DFT results

When the gas-phase ion-pair formation e⁻ + Mo(O)Et → MoO⁻ + C2H5⁺ + e⁻ is calculated with ωB97M-V//ωB97X-D3(BJ) (remark: not checked against measurements; a ground state's spin is unsure), the thermochemical threshold at 0 K is 9.51 eV.

When the gas-phase ion-pair formation e⁻ + AlMe(NH2)2 → Al(NH2)2⁺ + CH3⁻ + e⁻ is calculated with PBE0-D3(BJ)//ωB97X-D3(BJ) (remark: not checked against measurements), the thermochemical threshold at 0 K is 10.27 eV.